r2SCAN + SOC gives ZrWO₄ (I4₁/amd) a magnetic anisotropy constant of 5.91 MJ/m³, a magnetic anisotropy energy of 2.3 meV per magnetic atom, a magnetic anisotropy field of 40 T, a magnetic hardness parameter of 7.42 and a bound on the energy product of 27 kJ/m³.

r2SCAN + SOC gives LaY₂Co₂ (C2/c) a magnetic anisotropy constant of 0.070 MJ/m³ and a magnetic anisotropy energy of 0.026 meV per magnetic atom.